Calculated properties

## the reaction Ni(CH2CHCH2)(Cp)* + H* → Ni(CH2CHCH2)* + CpH* on Al/Ni-terminated NiAl(110) precovered with 10.7 H per nm², 0.94 nm² cell
optB88-vdW//rev-vdW-DF2 results
remark: the same calculation in rev-vdW-DF2 missed its lab check on clean surfaces' barriers; the layer rearranges into a higher form than its reference, and a lower one may exist; the path may rise further; only an estimate, as no saddle converged
Ea relative to separately adsorbed reactants: 1.19 eV

## clean β-Si3N4(0001) surface, C atom (in C8H21N2Si; bonded to 3 H and C; one of 4 alike) of reacted SiH2(NEt2)2 (split into C8H21N2Si (on N and Si) and H (on Si)), at a coverage of 0.67/nm²
r2SCAN on r2SCAN+rVV10 geometries results
remark: the surface is metastable, as it has a lower form; other products may be lower
ground-state q_Bader(C): 0.08 e
Bader charge on core-ionised C, counting the hole's positive charge: -1.10 e
number of electrons gained by the adsorbate on core-hole formation from Bader analysis, which overestimates the charge transfer: 0.14
range of initial-state C 1s core-level shifts among like atoms (max − min): 0.40 eV

## SiO2/4H-SiC(1-100) stack, Si atom (bonded to 3 O at 1.62 to 1.69 Å and 1 Si at 2.48 Å; 1.2 Å from the defect's centre; 3.7 Å into the amorphous SiO2 from the interface) at an O vacancy (charge 0; 2.6 Å into the amorphous SiO2 from the interface) in a stack
HSE06 ΔSCF results
remark: atoms' shifts narrowly missed their lab check; one small model of the interface; the frozen core made Si's shifts 12% too large in test molecules
defect-induced shift in the Si 2p binding energy of the same atom: -0.74 eV

## 4H-silicon carbide (space group P6_3mc, #186), pair made of a vanadium dopant on a Si site and a B dopant on a Si site, global-minimum configuration found for each charge state
DFT (r2SCAN) results
remark: the pair may not be bound; not checked against measurements
V_rel (q = -2, EF = VBM): -0.1 Å3
relaxation volume in charge state -2 with the Fermi level at the conduction band minimum: -0.9 Å3
dE_f/dε_∥ ((001) biaxial strain, tension positive, charge state -2, EF = E_VBM): 38 meV/%
rate of change of the formation energy with uniaxial-stress tensile strain along [100], q = -2, Fermi energy at the valence band edge, lowest value over orientations: 15 meV/%
strain coefficient of the formation energy (tension positive) for uniaxial loading along [100] with free lateral relaxation, most positive over orientations, charge -2, Fermi level at EV: 16 meV/%

## CHOH adsorbed on Ru(0001) precovered with 1.3 (Cp) per nm², 1.59 nm² cell
RPBE//rev-vdW-DF2 results
remark: the same calculation in rev-vdW-DF2 missed its lab check on clean surfaces; an adsorbed state may be short-lived
E_form (ref. CH4(g), H2O(g), H2(g)): 2.07 eV

## amorphous HfO2 with 6.7 F atoms/nm², band of the antisymmetric Hf-O stretch of O bonded to three Hf (mixed with the Hf-F stretch of F bonded to Hf; one mode per cell), simulation cell of 1.2 nm²
rev-vdW-DF2 results
remark: such values missed their lab check in r2SCAN+rVV10; one small patch, and a learned potential made the glass
harmonic vibrational frequency: 673 cm^-1

## zinc oxide (ZnO), Re dopant on a Zn site, charge +3, spin 1, about C3v symmetry, nucleus: Zn with 4 O at 1.90 to 2.23 Å, 3.11 Å from the atom with the most spin, mean of 3 alike
hybrid DFT (HSE06) results
zinc-67 nuclear quadrupole coupling constant (NQCC): 44.3 MHz
EFG asymmetry parameter η: 0.32
∫(ρ↑ − ρ↓) dV over the atom's Voronoi cell: 0.010 electrons
site-projected net spin of s character (PAW sphere): 0.005 electrons
integrated p spin density inside the atomic PAW sphere: 0.003 electrons
d-orbital spin population in the atom's PAW sphere: 0.002 electrons

## reaction Mo(CH2CHCH2)Cp(CO)2* → Mo(CH2CCH2)Cp(CO)2* + H* on Mo(321) precovered with 1.8 (Cp) per nm², A = 1.67 nm²
harmonic transition-state theory on RPBE//rev-vdW-DF2 results
remark: may be too fast, as any rise to the separated fragments isn't counted
log10(reaction probability per collision from the gas) at 300 °C, site blocking by the layer ignored: -3.7

## O_i near Al2O3/Ga-terminated GaAs(001), 0.5 Å into the GaAs from interface 2, the lower cation-terminated (001) face of GaAs against Al2O3, bonded to 1 As + 1 Ga at charge 0, bonded to 1 Al + 2 Ga at charge -2
TASK results
remark: one site in one model; a metastable level in HSE06; its depth differs with its charge; the same calculation in HSE06 missed its lab check
E(-1/-2) − EV, with EV of GaAs: 0.17 eV

## InGaZnO4 in a low-density amorphous state at 5.53 g/cm³, Zn atom (neighbours O at 1.90 and 1.96 Å; H at 1.55 Å; nearest metal Zn at 2.98 Å; 1.55 Å from the defect) at an O vacancy holding two H (charge 0; as two H on metals; the missing O was bonded to 3 In and 1 Ga; nearest metals Ga at 1.9 Å, In at 2.3 Å, In at 2.4 Å, In at 2.8 Å and Zn at 3.3 Å)
HSE06 on r2SCAN geometries results
remark: such values missed their lab check; a learned potential made the glass; includes a lasting rearrangement of the glass
⁶⁷Zn C_Q: 47.6 MHz
EFG asymmetry parameter η: 0.80

## Si(111)–H (one H per top Si atom) modified by 3.5 nm⁻² of added H, recoil ejection of H from the surface, T = 0 K, cell area A = 1.15 nm², outward recoil ⊥ surface, outermost H bound to 1 surface Si
r2SCAN+rVV10 on r2SCAN geometries results
remark: the same calculation in r2SCAN missed its lab check on differences between elements' cohesive energies
vertical dissociation energy for removing a neutral hydrogen atom at fixed geometry: 3.65 eV

## OsAl (space group Pm-3m), La on Al's site
DFT (r2SCAN) results
La Bader charge: 0.76 e
magnetic moment on the La atom: 0 μB
relaxation volume ΔV_rel: 13.0 Å3
minimum La-Os distance: 2.67 angstrom
minimum La-Al distance: 3.08 angstrom

## elementary step AlCl3* → AlCl2* + Cl* on the Al/Cu-terminated θ-CuAl2(101) surface
RPBE//rev-vdW-DF2 results
Ea from the adsorbed reactant: 0.05 eV
apparent activation energy relative to the gas-phase reactant: -0.73 eV

## amorphous In-Ga oxide (In:Ga = 1:2), O atom (bonded to 3 Ga at 1.84 to 1.90 Å), defect-free, quenched sample 4
LAK on r2SCAN geometries results
remark: such values missed their lab check; a learned potential made the glass
electric quadrupole coupling constant C_Q of the O-17 nucleus: 4.84 MHz

## otherwise saturated H/Si(001)-(2×1) surface, reaction F* + H* → HF(g) (recombinative desorption) at facing atoms of two dimer rows (Si-F and Ge-H), simulation cell of area 2.36 nm²
RPBE//r2SCAN+rVV10 results
remark: r2SCAN+rVV10 missed its lab check on barriers; a state with two lone dangling bonds may have a lower, spin-polarized form
barrier height ΔE‡: 2.71 eV
reverse activation energy relative to the adsorbed products: 0.16 eV
overall barrier for reaction and desorption, taken as the largest uphill energy difference from any earlier to any later state: 2.71 eV

## gallium nitride (GaN), pair made of a Zn dopant on a Ga site and a Sc dopant on a Ga site, charge 0, spin 1/2, about Cs symmetry, nucleus: Ga with 4 N at 1.93 to 1.96 Å, 1.95 Å from the atom with the most spin
PBEsol on HSE06 geometries results
remark: the isotropic part lacks core polarization
A_iso(⁶⁹Ga): -46.5 MHz
⁶⁹Ga anisotropic hyperfine parameter b (A∥ = a + 2b): 1.65 MHz

## pseudomorphic Si0.5Ge0.5 on Si(001), Ge atom (bonded to 2 Si at 2.40 to 2.65 Å and 2 Ge at 2.45 to 2.51 Å; 2.1 Å from the defect's centre; 4.6 Å into the Si0.5Ge0.5 from the interface) at a Ge vacancy (charge -2; 3.5 Å into the Si0.5Ge0.5 from the interface) in a stack
r2SCAN ΔSCF on HSE06 geometries results
remark: atoms' shifts narrowly missed their lab check; one small model of the interface
EB(Ge 2p) − ⟨EB⟩(Ge 2p inside defect-free Si0.5Ge0.5): -0.84 eV

## gas-phase ligand exchange Rh(hfac)(CO)2 + SiH2Cl2 → RhCl(CO)2 + SiH2ClOC(CF3)(CHC(CF3)(O)), hfac: hexafluoroacetylacetonate
transition-state theory with Eckart tunneling on PW6B95-D3(BJ)//ωB97X-D3(BJ) results
remark: not checked against measurements; a lower saddle may exist
log10 k at 100 °C (high-pressure limit, k in cm³ molecule⁻¹ s⁻¹): -28.1
log10 k at 200 °C (high-pressure limit, k in cm³ molecule⁻¹ s⁻¹): -25.4
log10 k at 300 °C (high-pressure limit, k in cm³ molecule⁻¹ s⁻¹): -23.7
log10 k at 400 °C (high-pressure limit, k in cm³ molecule⁻¹ s⁻¹): -22.4

## zinc blende ZnS (space group F-43m, #216), H interstitial defect
DFT (r2SCAN) results
QTAIM charge of the H atom with the defect in the +1 charge state: -0.05 e
QTAIM charge of the H atom with the defect in the -1 charge state: -0.52 e

## AlAs:Si (F-43m, [Si] = 1.4×10²¹ cm⁻³, 6.25% of the As sublattice), neutral dopants in a periodic supercell, undoped r2SCAN lattice parameters, without SOC
TASK on r2SCAN geometries results
remark: not checked against measurements
distance of the Fermi level below the top of the valence band when as many holes are added to the undoped host's rigid bands: 0.232 eV
rigid-band density of states at the Fermi level of the undoped host at the same hole concentration: 8.8e+21 per eV per cm³

## Ir3Ta (space group Pm-3m, #221), decohesion between adjacent (100) planes, L1₂-ordered
DFT (r2SCAN) results
remark: this method missed its lab check; leaves out plastic flow and lattice trapping
minimum Griffith mode-I fracture toughness over crack-front directions: 2.02 MPa m^0.5
highest mode-I Griffith critical stress intensity KG among all crack-front directions: 2.04 MPa m^0.5

## bixbyite indium oxide, pair made of an In vacancy defect and a N dopant on an O site, charge 0, spin 1, on the In site with 6 O at a mean 2.19 Å, about C1 symmetry, nucleus: O with 4 In at 2.17 to 2.22 Å, 2.91 Å from the atom with the most spin
DD-PBE0 on HSE06 geometries results
remark: the sign means little, as η is near 1
¹⁷O quadrupolar coupling constant CQ: -0.94 MHz

## Fe2 on S-deficient monolayer MoS2 (freestanding, one S vacancy per 16 top S sites), lowest-energy structure found, unreacted with the surface
r2SCAN+rVV10 results
remark: this method missed its lab check; its magnetic state differs between methods
energy per metal atom referenced to the bulk phase of the metal: 1.66 eV
cluster binding energy per atom with respect to atoms in vacuum (> 0 if bound): 3.22 eV

## amorphous phase of GeS2, reaction Ge-S + HCl → Ge-Cl + H-S of one molecule with one Ge-S bond, single reaction site picked for a low TS: breaking bond 2.15 Å, first shell of attacked Ge 3 S, first shell of leaving S 2 Ge, angle at leaving atom 105°
r2SCAN+rVV10 results
remark: a learned potential made the glass; other bonds change too; the molecule splits at another bond first; includes a settling of the glass itself
zero-point contribution to the energy of reaction (referenced to the isolated molecule and pristine glass): 0.06 eV

## ditungsten carbide (W2C) (space group P-31m, #162), Bi diffusion by exchange with a vacancy, substituting for W, as a complex with a vacant W site
DFT (r2SCAN) results
Bader atomic charge of bismuth in the transition-state configuration: 0.40 e
m_Bi at the TS: 0 μB
V_rel (saddle point): 7.5 Å3
shortest Bi-C interatomic distance at the saddle point: 2.63 angstrom
shortest Bi-W interatomic distance at the saddle point: 2.69 angstrom

## gaseous AlMe2(hmds), name: (bis(trimethylsilyl)amido)dimethylaluminium
binary-encounter-Bethe (BEB) theory on Hartree-Fock orbitals with an ωB97M-V threshold results
remark: this method missed its lab check
maximum total electron ionization cross section σ_max: 33.8 Å²

## zirconium disilicide (ZrSi2) (space group Cmcm, #63), Rh diffusion by exchange with a vacancy, replacing Si, paired with a vacancy on the Si sublattice, axis lengths c < a < b
PBEsol on r2SCAN geometries results
remark: not checked against measurements; activation energies built on it missed their lab check
barrier to migration parallel to the (010) plane: 1.47 eV
upper limit on the migration energy for diffusion in all three dimensions: 2.06 eV
highest saddle-point energy for solute jumps, relative to the most stable solute–vacancy pair: 1.50 eV

## non-crystalline In-Ga oxide of metal composition In:Ga = 1:5, O atom (bonded to 1 In and 2 Ga; 2.52 Å from the defect) at an O vacancy holding one H (charge -1; as H on metal; the missing O was bonded to 1 In and 2 Ga; nearest metals Ga at 1.3 Å, Ga at 1.8 Å, In at 2.4 Å, Ga at 3.1 Å and Ga at 3.6 Å)
LAK on r2SCAN geometries results
remark: such values missed their lab check; a learned potential made the glass; the structure isn't a minimum in HSE06; it may ionize in a larger cell; metals trap two of the electrons, and in HSE06 such forms are almost never as stable as charge +1
electric quadrupole coupling constant C_Q of the O-17 nucleus: 3.89 MHz

## amorphous Al2O3 on amorphous InGaZnO4, O atom (bonded to 1 H at 0.96 Å, 1 Zn at 2.01 Å and 2 In at 2.21 to 2.46 Å; bonded to the added H; 2.0 Å into the amorphous InGaZnO4 from the interface) at an O vacancy with added H (charge +3; 1.6 Å into the amorphous InGaZnO4 from the interface) in a stack
HSE06 ΔSCF results
remark: atoms' shifts narrowly missed their lab check; one small model of the interface; includes a wider rearrangement of the stack; an unsure alignment; atoms move off their sites; the passivant doesn't stay bonded at the defect
O 1s binding energy shift relative to the average inside the defect-free amorphous InGaZnO4: 2.96 eV

## germanium (100) surface in the 2×1 reconstruction with one bromine atom at each end of every dimer, etch step (*Ge)GeBr3 + HCl(g) → *GeH + GeBr3Cl(g) (HCl breaking the last Ge-Ge back bond; once the site has reacted with 2 Br2), in-plane cell area of 1.28 nm²
r2SCAN+rVV10 results
remark: not checked against measurements; includes the strain of a crowded layer; may include the relief of strain in an etched pit; other bonds change too
net energy change from isolated reactants to isolated products: -2.17 eV
reaction energy before product desorption (relative to isolated reactants): -2.46 eV
desorption energy of the gas-phase product: 0.30 eV

## the aqueous cleavage of the In-As bond of In(OH)2(H2O)-AsH2 (a cluster model of InAs) by water, 2 further explicit waters, in pure water, hydrolysis
LC-ωPBE-D3(BJ)/SMD//B3LYP-D4 results
remark: this method missed its lab check; the metal has fewer neighbors than in many solids, so may react far more easily than its film; the metal may hold too few waters; ωB97M-V's barriers on metals are below measured ones
effective activation Gibbs energy at 25 °C (maximum rise above the lowest preceding minimum, reactants included): 88.0 kJ mol⁻¹
log10 of the Eyring rate constant per bond (s⁻¹) in pure water at 25 °C: -2.6

## alpha-quartz germanium dioxide (space group P3_121, #152), Ir dopant on a Ge site
DFT (r2SCAN) results
remark: this charge state isn't settled
closest iridium–oxygen distance, charge state +3: 1.70 angstrom
iridium displacement from the lattice site in the +3 charge state: 0.49 angstrom
closest iridium–oxygen distance, charge state +2: 1.71 angstrom
iridium displacement from the lattice site in the +2 charge state: 0.35 angstrom
closest iridium–oxygen distance, charge state +1: 1.81 angstrom
iridium displacement from the lattice site in the +1 charge state: 0.32 angstrom